DFT results

Calculations on AlCsSi [No. 194] with r2SCAN meta-GGA yield a ρ of 3.179 g/cm3, a mean NN distance of 2.965 Å, a cell length a of 4.257 Å, a unit-cell edge length c of 12.51 Å and a mean Cs-site bond distance (CN = 12) of 3.978 Å.
With HSE06 hybrid DFT, we obtain for FeCa2O3 [No. 71] (fixed Sr2FeO3 cell) a magnetic moment per atom of 0.67 Bohr magnetons per atom.
With r2SCAN meta-GGA, we obtain for MoW4Nb [No. 12] (at p = 4 GPa) (remark: without LO-TO splitting) a top zone-centre optical mode of 279 cm⁻¹.
With HSE06 hybrid DFT, we obtain for PbSi3CGe3 [No. 38] (under biaxial strain of +2.25% in the (010) plane, other dimensions fixed) a DOS within ~0.2 eV of E_F of 0.212 states/eV per atom, a strain energy per atom of 9.100 meV per atom and an average in-plane normal stress (+ tensile, − compressive) of 3.198 GPa.
With DSH, we obtain for RbLi2SbBr6 [R-3] a computed lowest direct bandgap of 5.003 eV.
Calculations on In2Si2S3O3 [P1] with HSE06 hybrid DFT yield a computed E_gap of 2.66 eV.
Calculations on ordered GaP0.5As0.5 [No. 8] with HSEsol yield an atomic volume of 21.1 Å^3/atom.
With r2SCAN meta-GGA, we obtain for Zn2Cd3SSe4 [Imm2] (+0.75% biaxial strain in the (001) plane) a strain energy per atom of 0.503 meV per atom and an average in-plane normal stress (+ tensile, − compressive) of 0.415 GPa.